Calculated properties

Mn<sub>2</sub>CsFrBr<sub>6</sub> (No. 187) by DFT (PBEsol) (remark: not the ground state; doubtful) => hole effective mass (harmonic mean over directions) 1.110 mₑ
Al<sub>4</sub>InAs<sub>2</sub>Sb<sub>3</sub> (No. 8) by DFT (PBEsol) => hole effective mass (harmonic mean over directions) 0.157 mₑ
InTe (No. 166), 2D sheet, 3L by rVV10 => hole effective mass (harmonic mean over directions) 0.862 mₑ
TcSrO<sub>3</sub> (No. 12) by BLYP => hole effective mass (harmonic mean over directions) 2.211 mₑ